First-principles data

We ran r2SCAN on the (001) facet of Ta₃AlC in Cmcm and found that its surface energy per unit area is 2.56 J m⁻². We ran r2SCAN+rVV10 on the (0001) facet of CdIBr in R3m and found that its surface energy per unit area is 0.11 J m⁻². When the (0001) surface of SrMg5 in P63/mmc is calculated with r2SCAN, the surface energy per unit area is 0.63 J m⁻². When the (201̄) facet of Sc₅S₂ in C2/c is calculated with r2SCAN+rVV10, the surface energy per unit area is 1.38 J m⁻². When the (100) facet of Pd₅Se₄ in I4/m is calculated with r2SCAN, the surface energy per unit area is 0.44 J m⁻². When the (010) facet of Hg₃TeSe₂ in Cc is calculated with r2SCAN+rVV10, the surface energy per unit area is 0.26 J m⁻². We ran r2SCAN on the (111̄) facet of Mg₂Ag₆Ga₃ in P1̄ and found that its surface energy per unit area is 0.82 J m⁻². We ran r2SCAN+rVV10 on the (111) facet of half-Heusler NbCoSb and found that its surface energy per unit area is 1.43 J m⁻². We ran r2SCAN+U+rVV10 on the (111) surface of Cu5O2(PO4)2 in P-1 and found that its surface energy per unit area is 0.81 J m⁻². We ran r2SCAN on the (701) surface of CaMg4Au2 in P42/mnm and found that its surface energy per unit area is 0.87 J m⁻². We ran r2SCAN on the (111) surface of Ni2TiAl in Fm-3m (no spin) and found that its surface energy per unit area is 2.32 J m⁻². When the (0001) surface of SrGaGe in P63/mmc is calculated with r2SCAN+rVV10, the surface energy per unit area is 0.99 J m⁻². We ran PBEsol on the (001) surface of La4PdCu3 in Pmm2 and found that its surface energy per unit area is 0.76 J m⁻². When the (111̄) facet of ordered AgIn₀.₅Ga₀.₅TeSe in C2 is calculated with r2SCAN+rVV10, the surface energy per unit area is 0.44 J m⁻². We ran r2SCAN on the (211̄) facet of In₂O₂(TeO₃) in P2₁/c and found that its surface energy per unit area is 0.73 J m⁻². We ran LDA on the (001) facet of YIrSi in Pnma and found that its surface energy per unit area is 2.00 J m⁻². We ran r2SCAN on the (101) facet of Ni₂O(PO₄) in Pnma and found that its surface energy per unit area is 1.13 J m⁻². When the (010) facet of cadmium germanium nitride (CdGeN₂) in Pmc2₁ is calculated with r2SCAN, the surface energy per unit area is 1.16 J m⁻². We ran r2SCAN on the (111̄) facet of Ag₇CuGa₈Se₈S₈ in P1 and found that its surface energy per unit area is 0.40 J m⁻². We ran r2SCAN+rVV10 on the (201) facet of N₂SeS₂O₂ in C2/c and found that its surface energy per unit area is 0.16 J m⁻². We ran RPBE on the (112̄0) facet of CuSiPSe in R3m and found that its surface energy per unit area is 0.21 J m⁻². We ran r2SCAN on the (001) facet of Ag₃Sb in Pmmn and found that its surface energy per unit area is 0.46 J m⁻². When the (210) facet of NbRhSn in F4̄3m is calculated with r2SCAN+rVV10, the surface energy per unit area is 2.37 J m⁻². We ran r2SCAN on the (001) facet of Pb₇CdZr₄Ti₄O₂₄ in Fmm2 and found that its surface energy per unit area is 0.66 J m⁻². When the (101) facet of ErFeRu in Imma is calculated with r2SCAN+rVV10, the surface energy per unit area is 2.19 J m⁻². When the (301) facet of Sc₂AlSi₂ in P4/mbm is calculated with r2SCAN, the surface energy per unit area is 1.45 J m⁻². When the (101̄0) facet of MgTi₂Ir₃ in P3̄m1 is calculated with r2SCAN, the surface energy per unit area is 2.05 J m⁻². We ran r2SCAN on the (01-12) surface of NaZr2(PO4)3 in R-3c (remark: may be polar) and found that its surface energy per unit area is 1.06 J m⁻². We ran r2SCAN on the (022̄1) facet of Zn₃Al₂Te₆ in R3 and found that its surface energy per unit area is 0.41 J m⁻². We ran r2SCAN on the (11-20) surface of Dy2AuZn16 in R3m and found that its surface energy per unit area is 1.26 J m⁻². When the (010) facet of Mg₄ZrN₄ in P1̄ is calculated with r2SCAN, the surface energy per unit area is 1.46 J m⁻². We ran r2SCAN on the (100) facet of Eu₃PbO in Pm3̄m and found that its surface energy per unit area is 0.78 J m⁻².